First-principles data

Ge2CO6 in C222 was studied in DFT-PBEsol (remark: doubtful), where its mh* (harmonic average over directions) equals 3.362 m_0.

GeHf₅N₈ in #6 was studied in DFT-PBEsol (remark: doubtful), where its mh* (harmonic average over directions) equals 1.688 m_0.

HfZr₂NbO₈ in #25 (-3% uniaxial strain along [100]) was studied in PET-MAD-S 1.6 (machine-learned potential), where its strain energy equals 8.882 meV/atom and its stress along the uniaxial loading direction (positive for tension) equals -8.607 GPa.

Sn₈S₇Se in #10 was studied in CHGNet 0.3.0 (machine-learned potential), where its average volume per atom equals 25.4 A^3/atom.

Within r2SCAN+D3(BJ)-ATM, W2O3Se3 in Cmm2 is found to have an average volume per atom of 26.2 A^3/atom.

Within DFT-PBEsol, InBNP in #156 (remark: without LO-TO splitting) is found to have a highest Γ-point phonon frequency of 923 cm-1.

Within r2SCAN+D4, In3Al2P5 in I-4m2 (-1% biaxial strain in the (001) plane) is found to have a CBM effective mass of 0.26 m_0.

Within LDA (VWN), CdMg₃S₃Te in #156 is found to have a theoretical Eg (direct) of 0.777 eV.

Within r2SCAN+rVV10, lead monoxide in #31 (+1.5% biaxial strain in the (010) plane) is found to have a strain energy of 1.682 meV/atom and a mean biaxial stress (tension positive) of 1.196 GPa.

Within MACE-MPA-0 (machine-learned potential), CuIn in #166 is found to have an energy difference ΔE with respect to the P3m1 phase of -26.79 meV/atom.

Co₂Mn₅VO₁₂ in #12 was studied in DFT (r2SCAN), where its net magnetization equals 1.30 μB per atom.

Within DFT-PBE, Si₂CGe in #156 (at 8 GPa) is found to have an average volume per atom of 14.4 A^3/atom.